crystal & space group & functional & ΔHf [eV per atom] \\
\hline
LaZr2Si2 & Cmmm & DFT-r2SCAN & -0.61 \\
Ca7N2Tl3 & Cmmm, #65 & DFT-r2SCAN & -0.76 \\
trigonal rubidium hexafluorogermanate & - & DFT-r2SCAN & -3.00 \\
Laves phase Bi2K & - & r2SCAN+rVV10 & -0.36 \\
GeTi & Cmcm, #63 & DFT-r2SCAN & -0.63 \\
La3B2N4 & Immm & DFT-r2SCAN & -1.51 \\
TmNi4In & F-43m & DFT-r2SCAN & -0.41 \\
H3PdRb3 & P4/mmm, #123 & r2SCAN+rVV10 & -0.28 \\